Calculated properties

ωB97M-V//ωB97X-D3(BJ) gives TiF(NH2)⁻(g) → Ti(NH2)(g) + F⁻(g) (remark: not checked against measurements) a dissociation energy D_0 of 3.84 eV.
LAK on r²SCAN geometries gives an O atom (bonded to 1 In, 1 Ga and 1 Zn at 1.80 to 2.08 Å) in amorphous indium gallium zinc oxide with an atomic ratio of In:Ga:Zn = 1:1:2 (defect-free, quenched sample 2) (remark: such values missed their lab check; a learned potential made the glass) a ¹⁷O NMR quadrupolar coupling parameter C_Q of 4.69 MHz.
ωB97M-V/SMD//B3LYP-D4 predicts that the aqueous cleavage of the Si-O bond of Si(OH)3-OGe(OH)3 (a cluster model of SiGe's oxide) by water (helped by H3PO4) (3 further explicit waters, etchant at 1 mol/L, associative path) (remark: this method missed its lab check) has an electronic energy of the reactant complex relative to the isolated reactants of -66.6 kJ mol⁻¹, a TS1 electronic energy relative to the free reactants (Si-O bond forms) of -25.0 kJ mol⁻¹, an electronic energy of the first intermediate (adduct) relative to the separated reactants of -29.2 kJ mol⁻¹, an electronic energy of the transition state involving 2 hydrogen transfers (TS2) referenced to the infinitely separated reactants of -1.2 kJ mol⁻¹, an INT2 (adduct) electronic energy relative to infinitely separated reactants of -10.9 kJ mol⁻¹ and an E_elec(TS3, H transfer) − ΣE_elec(isolated reactants) of -1.8 kJ mol⁻¹.
r2SCAN gives an O atom (bonded to 2 In and 1 Ga; 2.75 Å from the defect) at interstitial H (charge -1; as a hydroxyl; nearest metals Ga at 2.4 Å, In at 2.4 Å, Zn at 2.6 Å, In at 2.8 Å and In at 3.1 Å) in amorphous indium gallium zinc oxide with an atomic ratio of In:Ga:Zn = 10:1:1 (remark: such values missed their lab check; a learned potential made the glass; metals trap two of the electrons, and in HSE06 such forms are almost never as stable as charge +1; includes a lasting rearrangement of the glass) a ¹⁷O NMR quadrupolar coupling parameter C_Q of 5.40 MHz and a quadrupolar asymmetry of 0.39.
r2SCAN predicts that a free-standing 1.17 nm thick (11-20) film of tantalum nitride (TaN) in P-6m2 (8 atomic layers, 300 K, current along [0001]) (remark: not checked against measurements; magnetic here, unlike the bulk, perhaps spuriously; functionals differ widely on its moments; another spin state competes) has a ballistic conductance per unit width of 5.61 G₀/nm, a ballistic conductance per unit cross-sectional area of 0.370 ×10¹⁵ S/m², a per-area ballistic conductance ratio (G/A)/(G/A)_bulk of 15.7, a fraction of bulk conductivity at the same constant scattering time of 15.2 and a percentage of ballistic conductance carried by majority-spin electrons of 54 %.
r²SCAN+rVV10 predicts that one K adatom on unsupported graphene with a divacancy whose 4 edge carbons are replaced in alternation by N and O (where it lands) (remark: this method missed its lab check) has a distance from the sheet's mid-plane of 1.86 Å.
r²SCAN+rVV10 predicts that polar orthorhombic (Pca21) HfO2 with La on 6.25% of the cation sites and Ta on 6.25% of the cation sites (stress-free, one quasi-random Hf28La2Ta2O64 cell) (remark: not checked against measurements) has a lattice parameter a of 5.255 Å, a b-axis length of 5.058 Å and a cell length c of 5.079 Å.
rev-vdW-DF2 gives HBr adsorbed on the clean Mo(110) surface (coverage 0.89 per nm², intact) (remark: at best metastable, as a reacted form is lower in r2SCAN+rVV10) a shortest Br_ads–Mo_surf bond distance of 2.73 Å.
optB88-vdW//r²SCAN+rVV10 predicts that the reaction MoCl5 → MoCl4* + Cl* at a full inhibitor layer of butylphosphonic acid (bound by BuPO3H2 → PC4H10O3* + H*; 3.8 per nm²), less one molecule per cell, on clean C54-TiSi2(001) (1.57 nm² cell) (remark: not checked against measurements; other bonds change too; the slab has a lower form) has an energy change of reaction from isolated reactants to adsorbed products of -3.33 eV.
r²SCAN+rVV10 on rescaled rev-vdW-DF2 geometries predicts that a substitutional Br impurity at a lattice site 0.7 Å beneath the (10-10) surface of Ru (Br relaxes off the site) (remark: the same calculation in rev-vdW-DF2 missed its lab check on pure metals) has a ΔE for host + HBr(g) → host with Br replacing one Ru + ½ H2(g) + Ru(s) of -0.86 eV and a ΔE_seg (this site minus the equivalent site at 4.6 Å depth) of -5.53 eV.
rev-vdW-DF2//PBE0-D3(BJ) gives the gas-phase reaction Al(N(CH3)2)2(EtCp) → Al(N(CH3)2)2 + EtCp (remark: not checked against measurements) a 298 K enthalpy of reaction of 284.5 kJ mol⁻¹.
rev-vdW-DF2 predicts that the surface reaction Ti(NH2)Cl_ads → Ti(NH2)_ads + Cl_ads on TiN(100), N/Ti termination has a Ti–Cl distance in the transition state, breaking bond of 3.85 Å, an abs(ν_imag) at the TS, rigid slab of 61 cm^-1, a net Bader charge of the adsorbate at the transition state of -0.32 e and a ZPVE correction to the forward barrier height of -0.02 eV.
r²SCAN+rVV10 gives ZrO2:Mn (Pca2₁, 3.12% cation-site substitution, 1.56% of O sites vacant for charge balance) (stress-free, one quasi-random Zr31MnO63 cell, uniform polarization reversal with the polar and spacer layers swapping roles) an average displacement of the anions with respect to the cations of 0.552 Å and a path-averaged dynamical charge of the anion of -1.97 e.
HSE06 gives wurtzite GaN with 4.17% Y on the cation sublattice (stress-free, one quasi-random Ga46Y2N48 cell, single domain) (remark: not checked against measurements) an elastic constant C11 of 346 GPa, an elastic constant C12 of 132 GPa, an elastic constant C13 of 103 GPa, an elastic constant C33 of 366 GPa and an elastic constant C44 of 94 GPa.
HSE06-D3(BJ)//r²SCAN+rVV10 gives the reaction I* + H* → HI(g) (recombinative desorption) at neighbouring atoms of two dimers in one row (Si-I and Si-H) on otherwise bare Si(001)-(2×1) (2.36 nm² cell) (remark: not checked against measurements; a bare dimer is flat rather than buckled in some state; the reference surface relaxed to a lower form) a reaction energy to the separated products of 2.88 eV.
r²SCAN+rVV10 predicts that rutile TiO2 with 1 Sn for Ti in 8 formula units ((001) film at -2% biaxial strain, space group Immm, the ideal rutile cell's axes a ≤ b) (remark: this method missed its lab check; functionals give different space groups; r2SCAN+rVV10 missed a lab check of how strain shifts anatase's soft mode; undoped rutile TiO2 comes out much too soft) has an ω_soft (E ∥ a) of 31 cm^-1, a soft phonon frequency for polarization along b of 31 cm^-1, a wavenumber of the soft transverse optical phonon polarised along c of 78 cm^-1, a soft-mode fraction of the ionic dielectric constant along a of 0.78, a soft-mode fraction of the ionic dielectric constant along b of 0.78 and a soft-mode share of the c-axis lattice permittivity of 0.65.
rev-vdW-DF2 gives an ordered monolayer of the thiol C4H10S (R-SH → RS* + ½ H2, R = butyl) on bare Co(0001) surface (5.44 molecules per nm², 2 per cell) (remark: this kind of calculation missed its lab check; such tilts were far too large) an average angle between the molecular tails and the surface normal of 22.5 degrees.
ωB97M-V without VV10//ωB97X-D3(BJ) predicts that gaseous Si2Br6 (name: hexabromodisilane) has an electric dipole moment of 0.00 D and a rotationally averaged electronic polarisability in the static limit of 26.3 Å³.
r2SCAN predicts that the (101)[010] symmetrical tilt grain boundary in SnO2 with the rutile structure has a radius of the largest empty sphere, measured to the nearest atom center of 2.07 Å.
B2GP-PLYP-D3(BJ)//ωB97X-D3(BJ) gives the gas-phase dissociative electron attachment e⁻ + GeH(NMe2) → Ge(NMe2) + H⁻ (remark: not checked against measurements) a thermochemical threshold at 0 K of 2.36 eV.
HSE06 predicts that free-standing 2H-MoS2 monolayer with an adsorbed P atom has a ground-state charge for electron chemical potential at midgap of 0.00 e, a highest stable charge state of 1 e and a most negative thermodynamically stable charge of -1 e.
B3LYP-D4/C-PCM gives the intermediate in the aqueous cleavage of the Si-H bond of Si-H on the dimer of a nine-atom cage cut from Si(100) and capped with H (a cluster model of silicon) by water (3 further explicit waters, in pure water, associative path; at this point: adduct) a Si–H distance to the leaving group of 1.497 Å, a d(Si–O) of the new bond of 1.909 Å and an angle of the new bond relative to the bond to the leaving group of 89 degrees.
optB88-vdW//rev-vdW-DF2 gives the reaction Rh(C2H4)2Cp(g) + 9 O2(g) → Rh(s) + 9 CO2(g) + 13/2 H2(g) (remark: this method missed its lab check, putting depositions too far uphill) a ΔE_rxn (electronic) of -36.44 eV, a reaction Gibbs energy at 200 °C with all gaseous species at partial pressures of 1 bar of -40.11 eV, a reaction Gibbs energy at 300 °C with all gaseous species at partial pressures of 1 bar of -40.69 eV and a reaction Gibbs energy at 400 °C with all gaseous species at partial pressures of 1 bar of -41.30 eV.
HSE06 on r²SCAN geometries predicts that Sn-doped β-Ga2O3 (C2/m, 8.33% of Ga sites substituted, 3.2×10²¹ cm⁻³) (periodic array of neutral dopants, site beside 6 O, at the undoped r2SCAN lattice, site symmetry m, no spin-orbit coupling) (remark: not checked against measurements) has a band velocity at the Fermi surface normalized to the undoped band's (corrected for the dopant array's band folding) of 1.02, a spectral weight retained by the unfolded band at E_F of 88 %, a Sn contribution to the band at the Fermi level of 15 % and a replaced-atom character of the undoped band at the Fermi surface of 4.1 %.
LC-ωPBE-D3(BJ)/SMD//B3LYP-D4 gives the oxidation of the In–P bond in the InP cluster model In(OH)2(H2O)-PH2 by H2O2 in aqueous solution (3 further explicit waters, etchant at 1 mol/L, multistep oxidation) (remark: this method missed its lab check; includes the metal's uptake of water; the metal may hold too few waters) a ΔG‡ of TS4 measured from the separated reactants (In–O bond-forming step, 25 °C) of -315.6 kJ mol⁻¹, a Gibbs energy of the fourth intermediate relative to the separated reactants (with the bond whole and a new group other than water on the metal after the oxidant has split, 25 °C) of -340.2 kJ/mol, a free energy ΔG of the fifth activated complex (2 hydrogen transfers) relative to the separate reactants at 25 °C of -305.3 kJ mol⁻¹, a Gibbs energy of the fifth intermediate relative to the separated reactants (with the bond whole and a new group other than water on the metal after the oxidant has split, 25 °C) of -313.0 kJ/mol, a Gibbs energy ΔG of transition state 6 (indium–phosphorus bond cleavage) at 25 °C referenced to the reactants at infinite separation of -280.7 kJ mol⁻¹ and a Gibbs free energy change from the separated reactants to the product complex at 25 °C of -333.0 kJ mol⁻¹.
HSE06 + Boltzmann transport with a constant mean free path predicts that rock-salt NbC (r2SCAN structure) (remark: the same calculation in r2SCAN missed its lab check) has an apparent carrier concentration from the magnitude of the mean Hall coefficient at 295 K of 6.65 ×10²² cm⁻³ and a ratio of Hall mobility to mean free path (in nm) at 295 K of 1.31 cm²/Vs.
r²SCAN+rVV10 gives the band of the bend of OH bonded to Si (mixed with the motion of the slab's own bonds; Si-O stretch of OH bonded to Si; 2 modes per cell) at the reacting site before the step O-H* + SiH2I2 → O-SiH2I* + HI on α-cristobalite SiO2(101) with 4.9 single silanols per nm² (1.6 nm² cell) (remark: such values missed their lab check in r2SCAN+rVV10) a min. harmonic freq. in the band of 957 cm^-1 and an ω_harm (highest mode of the band) of 983 cm^-1.
harmonic transition-state theory on rev-vdW-DF2 gives the H-transfer step from adsorbed CHCHC(CHC)CHCH to the Ni(111) surface, CHCHC(CHC)CHCH* → CHCHC(CHC)CHC* + H* (remark: this method missed its lab check on barriers) a log₁₀ of the forward rate constant k_f (s⁻¹) at 200 °C of 8.0, a log₁₀ of the forward rate constant k_f (s⁻¹) at 300 °C of 9.0, a log₁₀ of the forward rate constant k_f (s⁻¹) at 400 °C of 9.6 and a 300 °C reverse rate constant per site at unit coverages, log10(k/s⁻¹) of 8.0.
r2SCAN predicts that orthorhombic antipolar Hf0.5Zr0.5O2 (space group No. 61, Pbca) containing cerium on 6.25% of its cation sites (stress-free, one quasi-random Hf15Zr15Ce2O64 cell) (remark: not checked against measurements) has a total energy difference with respect to the polar Pca2_1 polymorph of -8.8 meV per formula unit.
DD-r²SCAN gives a manganese substitutional on lanthanum (Mn_La) in hexagonal La2O3 (in its lowest form at each charge) (remark: not checked against measurements) a (0/-) level relative to the valence band maximum of 2.60 eV, a shift per unit pressure of the (0/-1) defect level measured from the valence band edge, E_T − E_V of 17 meV/GPa and a pressure coefficient of the (0/-1) transition level relative to the conduction band, as depth below the CBM of -14 meV/GPa.
r2SCAN predicts that the hydrogen-oxygen pair (H_i–O_i) in monoclinic HfO2 in P21/c (charge -1, C1 symmetry, local vibrational mode: the highest of 3, mainly a stretch of O-H) (remark: the neighbours' giving way would lower it by roughly 2%) has a single-mode anharmonic fundamental ν_01 of 3447 cm^-1, an anharmonic wavenumber of the first overtone of 6678 cm^-1, an anharmonically corrected fundamental band position after H-to-D exchange of 2549 cm^-1, an anharmonicity-corrected H/D isotopic wavenumber ratio of 1.352 and a relative anharmonic correction to the harmonic frequency of -5.6 %.
r²SCAN+rVV10 gives the short-circuited Ir(111)/Pca2_1-Hf0.5Zr0.5O2(001)/Ir(111) heterostructure (8 cation planes thick, ordered alloy, fcc Ir strained to fit the film, abrupt single-domain model, polarization counted from cubic fluorite) (remark: not checked against measurements) a bulk-averaged out-of-plane polar cation–anion offset Δz_bulk of 0.29 Å.